First-principles data

- clean Si(100)-p(2×2) with buckled dimers, intact adsorbed AlMe2Cl, surface coverage 0.85 nm⁻²: r2SCAN on r2SCAN+rVV10 geometries (remark: partly dissociated, with a bond stretched by over 18%; at best metastable, as a reacted form is lower) ΔVL on adsorption with respect to the adsorbate-free substrate -0.12 eV